r2SCAN and r2SCAN+rVV10 run on BiAsTeSe2 (R3m, No. 160) finished: highest infrared-active longitudinal optical mode frequency = 212 cm^-1
DFT (r2SCAN) run on triclinic Mg2V2O7 finished: Mg rms displacement from equilibrium along a, ⟨u_a²⟩^(1/2), at 298 K = 0.088 Å, root-mean-square displacement of magnesium atoms along b at 298 K = 0.082 Å, 298 K rms displacement ⟨u_c²⟩^(1/2) of magnesium atoms = 0.084 Å, V rms displacement from equilibrium along a, ⟨u_a²⟩^(1/2), at 298 K = 0.072 Å, root-mean-square displacement of vanadium atoms along b at 298 K = 0.083 Å, 298 K rms displacement ⟨u_c²⟩^(1/2) of vanadium atoms = 0.076 Å
DFT (r2SCAN) run on SrZn2WN4 (I-42m, No. 121) (remark: signs depend on the cell's orientation) finished: d14 (SHG) = -22.9 pm/V
DFT (r2SCAN) run on FeRh2Se4 (C2/m), at 300 K finished: phonon thermal conductivity = 3.0 W/(m K), isotope-pure lattice thermal conductivity (LTC) = 3.0 W/(m K), κL at 100 nm grain size = 2.4 W/(m K), lattice thermal diffusivity αL = 1.4 mm²/s, constant-volume heat capacity = 2.06 MJ/(m³ K), heat-capacity-weighted anharmonic linewidth (% of frequency) = 2.2
r2SCAN+rVV10 run on β-GaS (P63/mmc), at 300 K finished: median speed of the phonons responsible for heat conduction along the hardest heat-flow direction = 1.2 km/s, median phonon lifetime (heat-carrying modes, minimum-κ direction) = 67 ps
r2SCAN+rVV10 run on KZnAs (P63/mmc, No. 194), at a temperature of 300 K finished: median speed of the phonons responsible for heat conduction along the easiest heat-flow direction = 2.2 km/s, median τph (heat carriers, highest-κ direction) = 9.2 ps
DFT (r2SCAN) run on orthorhombic CaNbO3 (remark: without LO-TO splitting) finished: top zone-centre optical mode = 682 cm^-1
DFT (r2SCAN) run on Mn5Si3-type Zr5Si3, Si 2p core level, reference: silicon, in space group 227 finished: binding energy with respect to EF = 98.15 eV, core-level shift (CLS) = -0.64 eV, initial-state core-level shift = -0.34 eV, final-state relaxation component of ΔBE = -0.30 eV